When AgFe3 [Pm-3m] is calculated with r2SCAN, the calculated density is 8.51 g cm⁻³, the signed distance to the hull of all other phases (positive above) is 331 meV/atom, the cohesive energy (E_coh) is 3.89 eV/atom and the density of states at the Fermi level is 1.08 per eV per atom.

When Ni2TiSi [P63/mmc] is calculated with r2SCAN, the calculated density is 6.50 g cm⁻³, the signed distance to the hull of all other phases (positive above) is 43 meV/atom, the cohesive energy (E_coh) is 5.37 eV/atom and the density of states at the Fermi level is 0.74 per eV per atom.

When antiperovskite Sr3SnO [Pm-3m] is calculated with r2SCAN, the calculated density is 4.84 g cm⁻³, the signed distance to the hull of all other phases (positive above) is -56 meV/atom and the cohesive energy (E_coh) is 3.99 eV/atom. Experiment gives Sr3SnO (Pm-3m) a density of 4.78 g/cm³ (perovskite type).

We ran r2SCAN on PbTm3C [Pm-3m] and found that its calculated density is 10.88 g cm⁻³, its signed distance to the hull of all other phases (positive above) is -22 meV/atom and its density of states at the Fermi level is 0.43 per eV per atom.

When AlFe14Ti [Cmmm] is calculated with r2SCAN, the calculated density is 7.40 g cm⁻³, the signed distance to the hull of all other phases (positive above) is 16 meV/atom, the cohesive energy (E_coh) is 4.68 eV/atom and the density of states at the Fermi level is 0.53 per eV per atom.

When Mn3Si [Fm-3m] is calculated with r2SCAN, the calculated density is 7.11 g cm⁻³, the signed distance to the hull of all other phases (positive above) is 81 meV/atom, the cohesive energy (E_coh) is 3.79 eV/atom and the density of states at the Fermi level is 0.53 per eV per atom. Experimentally, it has a density of 6.71 g/cm³ (low temperature form, pycnometry).

We ran r2SCAN on Ni4Ca3As4 [Immm] and found that its calculated density is 5.59 g cm⁻³, its signed distance to the hull of all other phases (positive above) is 2 meV/atom, its cohesive energy (E_coh) is 4.13 eV/atom and its density of states at the Fermi level is 0.53 per eV per atom.

When ZrK2Te3 [P21/c] is calculated with r2SCAN, the calculated density is 4.12 g cm⁻³, the signed distance to the hull of all other phases (positive above) is -19 meV/atom and the cohesive energy (E_coh) is 3.59 eV/atom.

When Be13Ba [Fm-3c] is calculated with PBEsol, the calculated density is 2.89 g cm⁻³, the signed distance to the hull of all other phases (positive above) is 25 meV/atom and the density of states at the Fermi level is 0.13 per eV per atom.

When Sn3TiCa4Si4O20 [P-1] is calculated with PBE0, the calculated density is 4.28 g cm⁻³ and the signed distance to the hull of all other phases (positive above) is 3 meV/atom.

When TaHfC2 [R-3m] is calculated with r2SCAN, the calculated density is 13.58 g cm⁻³, the signed distance to the hull of all other phases (positive above) is -14 meV/atom, the cohesive energy (E_coh) is 8.32 eV/atom and the density of states at the Fermi level is 0.27 per eV per atom. In the lab, Ta0.5Hf0.5C (alloy, rock salt, Fm-3m) shows a density of 13.6 g/cm³ (X-ray diffraction).

We ran r2SCAN+rVV10 on BaCu2SnSe4 [Ama2] and found that its calculated density is 5.56 g cm⁻³, its signed distance to the hull of all other phases (positive above) is 4 meV/atom and its cohesive energy (E_coh) is 3.97 eV/atom. When BaCu2SnSe4 (Ama2) is measured, the density is 5.501 g/cm³ (orthorhombic, calculated from X-ray cell).